We ran DFT-r2SCAN on Al substituting for Si at the (211) twin boundary in C11b WSi2 (substituting for Si 2.5 Å from the boundary plane, one solute atom per 0.85 nm²) (remark: not checked against measurements) and found that its segregation energy E$_{seg}$ (zero: solute substituting in bulk WSi$_{2}$, negative: bound) is 0.00 eV.